Simulation summary

With DFT-PBE, we obtain for Pb3HfTi2O9 (Cmmm, No. 65) (remark: doubtful: it includes the strain energy of another functional's geometry) a formation energy per atom of -2.3 eV per atom.

Calculations on Y2V2O3S3 (P-4m2, No. 115) with DFT-PBEsol yield a formation energy per atom of -2.0 eV per atom.

With DFT-PBE, we obtain for Ti2YScO6 (P3m1, No. 156) a formation energy per atom of -3.1 eV per atom.

With DFT-PBEsol, we obtain for a two-dimensional crystal of HfSeTe a formation energy per atom of -1.0 eV per atom.

With SCAN, we obtain for ordered Ga0.5Al0.5As (C2, No. 5) (remark: doubtful: it includes the strain energy of another functional's geometry) a formation energy per atom of -0.5 eV per atom.

With PET-OMAD-S (machine-learned potential), we obtain for ZrTi4Nb3N8 (R3m) a formation energy per atom of -1.7 eV per atom.

In experiments on MoB2 (hexagonal, P6/mmm), the formation enthalpy is -0.332 eV/atom (298 K). With DFT-PBE, we obtain for MoB2 (P63/mmc, No. 194) a formation energy per atom of -0.4 eV per atom.

Calculations on In2NP (Pmn21, No. 31) with PET-OMat-S (machine-learned potential) yield a formation energy per atom of 0.0 eV per atom.

Calculations on Sc2Ge2S5 (P-3m1) with MACE-MPA-0 (machine-learned potential) (remark: doubtful: it includes the strain energy of another functional's geometry) yield a formation energy per atom of -1.1 eV per atom.

Calculations on MnFePtNi5 (Pmmm, No. 47) with DFT-PBEsol (remark: doubtful: it includes the strain energy of another functional's geometry) yield a formation energy per atom of -0.1 eV per atom.

Calculations on CoPdNiSi6 (P3m1) with DFT-r2SCAN yield a formation energy per atom of -0.3 eV per atom.

With DFT-PBE, we obtain for Mg4SnSiO8 (C2/m, No. 12) a formation energy per atom of -2.5 eV per atom.

With DFT-r2SCAN, we obtain for InGaAl2N4 (P-4m2, No. 115) a formation energy per atom of -0.9 eV per atom.

With LAK, we obtain for ZrSe (P63/mmc, No. 194) a formation energy per atom of -1.3 eV per atom.

With PBE+D3(BJ), we obtain for WHfSe2Te2 (P-6m2) a formation energy per atom of -0.5 eV per atom.

With DFT-PBE, we obtain for Ti3Cr2N5 (C2/m, No. 12) (remark: doubtful: it includes the strain energy of another functional's geometry) a formation energy per atom of -1.3 eV per atom.

With DFT-PBE, we obtain for NbCrCN (P3m1, No. 156) a formation energy per atom of -0.4 eV per atom.

With PET-OMat-S (machine-learned potential), we obtain for Mg2Zn2S3Se (P3m1, No. 156) a formation energy per atom of -1.0 eV per atom.

With PET-OMAD-S+D3(BJ) (machine-learned potential), we obtain for ordered AlTe0.5Se0.5 (P-6m2, No. 187) a formation energy per atom of -0.4 eV per atom.

With PBE+D3(BJ), we obtain for ZrSe2 (P42/nmc, No. 137) a formation energy per atom of -1.1 eV per atom.

Calculations on Ta6C5 (C2/m) with SCAN (remark: doubtful: it includes the strain energy of another functional's geometry) yield a formation energy per atom of -0.7 eV per atom.

Calculations on Sn6O (P-31c, No. 163) with DFT-PBEsol yield a formation energy per atom of -0.2 eV per atom.

With MACE-MPA-0 (machine-learned potential), we obtain for Al3PN2 (Cmc21, No. 36) a formation energy per atom of -1.1 eV per atom.

Calculations on WSe3 (P4/ncc) with revTPSS (remark: doubtful: it includes the strain energy of another functional's geometry) yield a formation energy per atom of 0.0 eV per atom.

With DFT-PBEsol, we obtain for AgNbO3 (Cmcm, No. 63) a formation energy per atom of -1.9 eV per atom.

With DFT-PBE, we obtain for Pb3SSeTe (Cm, No. 8) a formation energy per atom of -0.5 eV per atom.

With DFT (LDA), we obtain for a two-dimensional crystal of Sb6SSe4Te4 (remark: doubtful: it includes the strain energy of another functional's geometry) a formation energy per atom of -0.2 eV per atom.

Calculations on PbGeO2 (P4/nmm) with vdW-DF-cx yield a formation energy per atom of -1.1 eV per atom.

Calculations on MgCd5Se3Te3 (P3m1, No. 156) with optB86b-vdW yield a formation energy per atom of -0.5 eV per atom.

Calculations on Nb3MoS7Se (P3m1) with SevenNet-0 (machine-learned potential) (remark: doubtful: it includes the strain energy of another functional's geometry) yield a formation energy per atom of -1.0 eV per atom.

Calculations on ordered SnSe0.5Te1.5 (Pm, No. 6) with RPBE (remark: doubtful: it includes the strain energy of another functional's geometry) yield a formation energy per atom of -0.1 eV per atom.

Calculations on L11 NiCu (R-3m, No. 166) with DFT-PBEsol yield a formation energy per atom of 0.0 eV per atom.